DFT results

| crystal | method | remark | result |
|---|---|---|---|
| the Σ9 (111)/(-1-15)[1-10] asymmetric tilt grain boundary in CsCl-type NiAl | DFT-r2SCAN | - | closest Al-Al approach 2.62 Å; minimum Al–Ni separation 2.25 Å; closest Ni-Ni approach 2.41 Å |
| the Σ33 (225)[1-10] symmetric tilt grain boundary in fcc Al | DFT-r2SCAN | a lower structure may exist; may depend on the cell's size | closest Al-Al approach 2.65 Å |